Simulation summary

RuNi4Ga5 [No. 123], (110) surface, 8.3 Å slab by r2SCAN -> surface formation energy 1.3 J m-2
Sc5Rh4Sn [No. 123], (110) surface, 8.9 Å slab by N12 (remark: doubtful: it includes the strain energy of another functional's geometry) -> surface formation energy 1.6 J m-2
Cu3GeO4 [No. 31], (110) surface, 8.3 Å slab by HSE06 (remark: doubtful: it includes the strain energy of another functional's geometry) -> surface formation energy 0.6 J m-2
PtNi3 [No. 166], (10-10) surface, 4.5 Å slab by MEAM (force field) -> surface formation energy 1.8 J m-2
Au2AgZn [P4/mmm], (110) surface, 4.2 Å film by HSE12s (remark: doubtful: it includes the strain energy of another functional's geometry) -> surface formation energy 0.8 J m-2
Ag2ClBr [No. 122], (110) surface, 6.4 Å slab by r2SCAN -> surface formation energy 0.1 J m-2
Co5Ga6 [No. 71], (001) surface, 6.0 Å slab by PBEsol -> surface formation energy 1.7 J m-2
Pb2CdSnTe4 [R3m], (11-20) surface, 4.5 Å film by MACE-MPA-0 (machine-learned potential) -> surface formation energy 0.1 J m-2
ScSnTe [P4/nmm], (001) surface, 8.8 Å film by LDA -> surface formation energy 0.6 J m-2
Au4Ag4Sn [No. 139], (110) surface, 18.9 Å slab by HSE06 (remark: doubtful: it includes the strain energy of another functional's geometry) -> surface formation energy 1.0 J m-2
tetragonal GeP, (110) surface, 5.0 Å slab by r2SCAN+D3(BJ) -> surface formation energy 0.7 J m-2
V5Sb4 [I4/m], (110) surface, 6.9 Å film by r2SCAN+D3(BJ)+SOC (remark: doubtful: it includes the strain energy of another functional's geometry) -> surface formation energy 0.8 J m-2
HfTiAg2 [No. 99], (110) surface, 9.4 Å slab by HSE06 (remark: doubtful: it includes the strain energy of another functional's geometry) -> surface formation energy 1.7 J m-2
Ag5In4 [P-1], (001) surface, 8.8 Å film by optPBE-vdW (remark: doubtful: it includes the strain energy of another functional's geometry) -> surface formation energy 0.7 J m-2
LaPd4Sn2 [No. 140], (101) surface, 5.8 Å slab by r2SCAN -> surface formation energy 1.1 J m-2
Ba3Ag2Zn4 [No. 12], (110) surface, 8.6 Å slab by PET-OMAD-S (machine-learned potential) -> surface formation energy 0.6 J m-2
Hf2RuSi2 [No. 127], (100) surface, 15.6 Å slab by r2SCAN -> surface formation energy 2.4 J m-2
Ca3Ga2Ge2 [No. 71], (010) surface, 6.7 Å slab by r2SCAN -> surface formation energy 1.1 J m-2
V4ZnAlC2 [No. 187], (11-20) surface, 4.3 Å slab by PBEsol -> surface formation energy 2.9 J m-2
Mg2SSe [No. 122], (110) surface, 12.3 Å slab by GAM -> surface formation energy 0.5 J m-2
TaCo2NiSi5 [No. 156], (11-20) surface, 3.8 Å slab by r2SCAN (remark: doubtful: it includes the strain energy of another functional's geometry) -> surface formation energy 2.0 J m-2
Ba2Mn3As2O2 [I4/mmm], (100) surface, 3.9 Å film by r2SCAN+SOC (remark: not the ground state; doubtful: it includes the strain energy of another functional's geometry) -> surface formation energy 0.7 J m-2
MnSn [No. 191], (10-10) surface, 7.7 Å slab by PBEsol -> surface formation energy 1.5 J m-2
MgTiCuIn [No. 99], (110) surface, 6.4 Å slab by BEEF-vdW (remark: doubtful: it includes the strain energy of another functional's geometry) -> surface formation energy 1.0 J m-2
CaTl3 [No. 221], (311) surface, 8.6 Å slab by PET-OMat-S (machine-learned potential) (remark: doubtful: the cells may differ in a second way, such as a distortion that only some of them made, so their differences needn't come from the stated change) -> surface formation energy 0.4 J m-2
MgYAl4 [No. 164], (10-10) surface, 9.5 Å slab by PET-OMat-S (machine-learned potential) -> surface formation energy 1.0 J m-2
D019 Ti3Sn [No. 194], (10-10) surface, 15.2 Å slab by HSE06 (remark: doubtful: it includes the strain energy of another functional's geometry) -> surface formation energy 1.7 J m-2
MgPt2Al [No. 123], (110) surface, 10.2 Å slab by LDA (remark: doubtful: it includes the strain energy of another functional's geometry) -> surface formation energy 1.7 J m-2
NaPrTiO4 [No. 129], (100) surface, 3.7 Å slab by r2SCAN+SOC (remark: doubtful: it includes the strain energy of another functional's geometry) -> surface formation energy 0.7 J m-2
NaAlF4 [No. 63], (110) surface, 3.5 Å slab by PBEsol -> surface formation energy 0.5 J m-2
TaNbIn [I4mm], (100) surface, 6.9 Å film by PBEsol -> surface formation energy 2.4 J m-2
Ta3Au [No. 123], (110) surface, 9.5 Å slab by HSE06 (remark: doubtful: it includes the strain energy of another functional's geometry) -> surface formation energy 2.3 J m-2